Calculated properties

Q: What does DFT (PBE) give for ordered Hf0.5Zr0.5O2 (P-4m2) (remark: doubtful)?
A: The static k value is 137.7.
Experimentally, Hf0.5Zr0.5O2 (alloy, Pca21) has a static permittivity of 36 (10 nm film, 1 kHz, zero bias, oxygen-rich (10 s ozone dose), ferroelectric, small-signal capacitance).